Computed values

formula  space group  theory  result
ordered Na0.5Li1.5Ge  Pnma  DFT (r2SCAN)  interband part of Im ε(ω) at a photon energy of 0.5 eV 4.2; interband part of Im ε(ω) at a photon energy of 0.75 eV 1.2; interband part of Im ε(ω) at a photon energy of 1 eV 8.3; interband part of Im ε(ω) at a photon energy of 1.25 eV 17; interband part of Im ε(ω) at a photon energy of 1.5 eV 8.7; interband part of Im ε(ω) at a photon energy of 2 eV 5.1
La6RhAl2  P-62m  DFT (r2SCAN)  B0 36 GPa
Mg6GaSi  Amm2  DFT (r2SCAN)  Bader partial charge averaged over Mg sites 0.99 e; Bader partial charge averaged over Ga sites -2.91 e; Bader partial charge averaged over Si sites -3.01 e
ZrTa2Pd9  I4/mmm  DFT (r2SCAN)  absolute value of eQV_zz/h at the tantalum nucleus 692 MHz; highest-frequency Ta NQR line 148 MHz
La4Fe  Fdd2  DFT (r2SCAN)  per-atom electron population of the occupied La(5d) states 2.2; occupied La 5d band center relative to the Fermi level -1.33 eV; per-atom electron population of the occupied La(4f) states 0.2; occupied La 4f band center relative to the Fermi level -1.41 eV; per-atom electron population of the occupied Fe(3d) states 7.0; occupied Fe 3d band center relative to the Fermi level -1.95 eV
Zr2PdPtAl2  P-6m2  DFT (r2SCAN)  N_4d(EF) of Zr in states/(eV·Zr atom) 0.86; N_4d(EF) of Pd in states/(eV·Pd atom) 0.21; N_5d(EF) of Pt in states/(eV·Pt atom) 0.26; N_3p(EF) of Al in states/(eV·Al atom) 0.42
NaIrCl4  C2/m  r2SCAN+rVV10  atomisation energy per atom including spin-orbit effects 3.37 eV per atom
Ba6SbS2Cl3  C2/m  r2SCAN+rVV10  unscreened Drude plasma energy 3.03 eV; smallest eigenvalue of the unscreened plasma frequency tensor 2.93 eV; lowest plasmon energy ħω_pl 1.46 eV; optical transparency window width ΔE above the plasmon 0.62 eV; solar absorptivity of the opaque material 67 %; visible transmittance T_vis at a film thickness of 10 nm 82 %